First-principles data

## NbGaGe (Fdd2), slab: large
DFT (r2SCAN) results
r²SCAN adsorption energy of H: -0.49 eV
r²SCAN adsorption energy of N: -1.24 eV
r2SCAN-calculated ΔΔE_ads(H − N): 0.75 eV

## B2 PdCu(110) surface (Pm3̄m), slab: large
DFT (r2SCAN) results
r²SCAN adsorption energy of H: -0.618 eV

## Zr2Fe3Ge (P63/mmc), (0001) surface
DFT (r2SCAN) results
r²SCAN adsorption energy of H: -0.87 eV
r²SCAN adsorption energy of O: -2.27 eV
r2SCAN-calculated ΔΔE_ads(H − O): 1.41 eV

## Zr3Cu3O (Fd-3m), (111) surface
DFT (r2SCAN) results
r²SCAN adsorption energy of H: -1.077 eV

## zirconium monobromide (ZrBr) (R3̄m), (0001) surface plane
DFT (r2SCAN) results
r²SCAN adsorption energy of H: -0.35 eV
DFT-r2SCAN OOH adsorption energy: 5.28 eV
atomic hydrogen adsorption energy minus OOH adsorption energy from the r²SCAN meta-GGA: -5.63 eV

## HfTa₃N₆ (hafnium tantalum nitride) (P2₁/m), (301̄) surface plane, slab: large
DFT (r2SCAN) results
r²SCAN adsorption energy of H: -0.675 eV

## NbSiSb(001) surface (P4/nmm)
DFT (r2SCAN) results
r²SCAN adsorption energy of H: 0.085 eV

## L11 NiCu(0001) surface
DFT (r2SCAN) results
r²SCAN adsorption energy of H: -0.669 eV

## UNiZn (P-62m), (11-21) surface
DFT (r2SCAN) results
r²SCAN adsorption energy of H: -0.64 eV
r²SCAN adsorption energy of S: -2.54 eV
r2SCAN-calculated ΔΔE_ads(H − S): 1.89 eV

## CaPd₂Ge₂ (calcium palladium germanide) (I4/mmm), (103) surface plane
DFT (r2SCAN) results
r²SCAN adsorption energy of H: 0.03 eV
DFT-r2SCAN CO adsorption energy: -0.781 eV
atomic hydrogen adsorption energy minus CO adsorption energy from the r²SCAN meta-GGA: 0.81 eV

## Pt3Te2 (R32), (10-11) surface
DFT (r2SCAN) results
r²SCAN adsorption energy of H: -0.162 eV
DFT-r2SCAN CO adsorption energy: -1.28 eV
atomic hydrogen adsorption energy minus CO adsorption energy from the r²SCAN meta-GGA: 1.12 eV

## Pd₅Se₄ (palladium selenide) (P2₁/c), (102̄) surface plane
DFT (r2SCAN) results
r²SCAN adsorption energy of H: -0.02 eV
r²SCAN adsorption energy of S: -0.25 eV
r2SCAN-calculated ΔΔE_ads(H − S): 0.23 eV